DFT results

[GGA-PBEsol] vacancy-ordered double perovskite cesium hexachlorotellurate, +2% biaxial strain in the (001) plane, other dimensions held: mean distance to the nearest neighbour = 2.808 Å, shortest distance from Cl to its first shell of neighbours = 2.544 Å, longest distance from Cl to its first shell of neighbours = 2.549 Å
[PBE+D3(BJ)] ordered HgSe0.5Te0.5 (space group P3m1, No. 156): volume = 33 Å³/atom